Crystal  Space group  Case  Method  Remark  Result
Ba₂TiSnO₆  Pmm2, #25  nitrogen substitutional on oxygen (site 5 of 5), 1 of 24 replaced  GGA-PBE  -  a-axis lattice constant 4.114 Å; lattice constant b 8.142 Å; c-axis length 4.168 Å; average distance from the dopant atom to the nearest neighboring atom 1.917 Å; ΔV/V (per-atom volumes) 0.144 %
In₂Al₂S₃Se  Pm, #6  -  GGA-PBEsol  -  mass per unit volume 4.295 g/cm³; mean nearest-neighbor separation 2.439 Å; a-axis lattice constant 4.540 Å; lattice constant b 3.799 Å; c-axis length 10.29 Å; conventional unit-cell parameter β 90.47 degrees
ordered Si₀.₈₇₅Ge₀.₁₂₅  Cm, #8  arsenic substitutional on germanium, 1 of 4 replaced  r²SCAN  -  computed HOMO-LUMO energy gap ΔEHL 0.000 eV
Z phase (NbCrN)  -  (100)-oriented surface, 7.6-Å-thick slab  PET-OMAD-S (machine-learned potential)  -  surface energy γ 3.05 J m⁻²
ordered Cd₀.₅Zn₀.₅Se  P3m1, #156  -  LDA  -  a-axis lattice constant 4.072 Å; c-axis length 6.756 Å; mass per unit volume 5.748 g/cm³; mean nearest-neighbor separation 2.461 Å; shortest interatomic contact 2.410 Å
ScAgBr4  P2/m  sheet, 1 layer  LDA  -  electron affinity (EA) 4.94 eV
rutile-type ZrO₂(001) surface  P4₂/mnm, #136  8.2-Å-thick slab  GGA-PBE  -  mean nearest-neighbor separation 2.020 Å; distance between the top and bottom atomic planes of the slab 6.469 Å; shortest interatomic contact 1.966 Å
ordered Sn₀.₂₅Si₀.₇₅S₂  C2, #5  -  GGA-PBE  -  mass per unit volume 2.548 g/cm³; mean nearest-neighbor separation 2.174 Å; a-axis lattice constant 8.165 Å; lattice constant b 8.930 Å; c-axis length 8.214 Å; conventional unit-cell parameter β 90.11 degrees
In₂Ga₄AlSb₇  R3m, #160  selenium substitutional on antimony (site 2 of 7), 14.3% Se-doped  GGA-PBE  -  a-axis lattice constant 4.502 Å; c-axis length 75.57 Å; ⟨dNN⟩ (dopant site, 4-fold coordination) 2.691 Å; ΔV/V (per-atom volumes) -0.906 %
BeNi  -  (110) slab, around 11 angstroms thick, outermost beryllium swapped out for zinc  GGA-PBEsol  -  density of states N(E) averaged over approximately EF ± 0.2 eV 0.308 states/eV per atom
Y2Al3SnSi  Cm  -  PET-OMAD-S (machine-learned potential)  -  V/N 20.5 A^3/atom
MgF2  -  (100) film, about 9 Å thick, with Cl for the outermost F  LDA  -  computed bandgap 2.98 eV
PtBi₂(100) surface  I4/mmm, #139  8.5-Å-thick slab  GGA-PBE  -  work function Φ 4.32 eV
Ti₂MoWGe₄Si₄  C2, #5  -  LDA  doubtful: it includes the strain energy of another functional's geometry  energy relative to the composition-weighted average of TiMoGe₂Si₂ and TiWGe₂Si₂ in their C2 forms -0.568 meV/atom
V₆Ni₁₆Si₇  Fm3̄m, #225  -  GGA-PBE  -  formation energy per atom -0.46 eV atom⁻¹
PbCdSnTe₃  P3m1, #156  neutral tellurium vacancy (next to 3 Pb and 3 Sn), 24-atom supercell  r²SCAN  -  average outward breathing displacement of the defect's nearest neighbours -0.136 Å; maximum host-atom displacement 0.379 Å
HfZrTi₂N₄  I4̄m2, #119  molybdenum substitutional on titanium (site 1 of 2), 1 of 8 replaced  PET-OMat-S (machine-learned potential)  -  substitution energy 2.80 eV
Rh₂Sn(010) surface  Pnma, #62  6.3-Å-thick slab  revPBE  doubtful: it includes the strain energy of another functional's geometry  surface energy γ 1.33 J m⁻²
GaAs  P3m1, #156  manganese substitutional on gallium, 1 of 18 replaced  LDA  -  net spin magnetisation per cell 4 μB; highest spin magnetic moment among all atomic sites 4.115 μB
α-ZnP2  P43212  (001) surface, 13.8 Å film  GGA-PBE  -  electron affinity (EA) 3.49 eV
ordered PbS₀.₅Se₀.₅(112̄0) surface  R3̄m, #166  8.6-Å-thick slab  PET-OMat-S (machine-learned potential)  -  surface energy γ 0.24 J m⁻²
VCoSi(110) surface  F4̄3m, #216  9.5-Å-thick slab  GGA-PBEsol  -  surface energy γ 2.99 J m⁻²
HfZr₃V₂Re₆  P3m1, #156  -  TPSS  -  density of states N(E) averaged over approximately EF ± 0.4 eV 0.797 states/eV per atom
SnSi2C3  Cmc21  -  r²SCAN  -  conduction-band effective mass 0.34 m_e